Formula & Space group & Method & Remark & Net magnetic moment [μB per atom] \\
\hline
CuPS$_3$ & P4$_2$/mnm & r2SCAN+rVV10 & - & 0.0 \\
V$_8$C$_7$ & P4$_3$32 & r2SCAN & - & 0.0 \\
ScIrIn$_5$ & P4/mmm & r2SCAN & - & 0.0 \\
CuGa2Te4 & I-42m & r2SCAN+rVV10 & - & 0.0 \\
Er2Cu11Ga6 & R-3m & r2SCAN & 4f moments left out & 0.0 \\
Ba2La2O5 & Pnma & r2SCAN & - & 0.0 \\
EuAuHg2 & Cmcm & r2SCAN & the magnetic order is undecided & 0.0 \\
tricalcium uranate & P2$_1$/c & r2SCAN & - & 0.0 \\
Ba$_3$Au$_4$Ga$_4$ & Immm & r2SCAN & - & 0.0 \\
niobium subcarbide & Fd$\bar{3}$m & r2SCAN & - & 0.0 \\
LaPdSb & P63mc & r2SCAN & - & 0.0 \\
Sc$_3$Se$_3$S & I4$_1$32 & r2SCAN & - & 0.0 \\
Co$_{12}$Pt$_{17}$ & I$\bar{4}$3m & r2SCAN & - & 1.1 \\
Na$_2$MgSnS$_4$ & I$\bar{4}$ & r2SCAN+rVV10 & - & 0.0 \\
Be$_8$Ge$_7$CAs$_4$P$_{12}$ & P1 & r2SCANh & - & 0.0 \\
La$_3$As$_4$ & I$\bar{4}$3d & r2SCAN & - & 0.0 \\